First-principles data

We ran HSE on Be_In in bixbyite indium(III) oxide [Ia-3] (charge +1, spin 1, on the In site with 6 O at a mean 2.19 Å, about C1 symmetry, nucleus: In with 6 O at 2.14 to 2.32 Å, 2.24 Å from the atom with the most spin) (remark: a lower, rearranged state exists; the sign means little, as η is near 1) and found that its quadrupolar coupling constant CQ of ¹¹⁵In is 179 MHz and its quadrupolar asymmetry parameter ηQ is 0.91.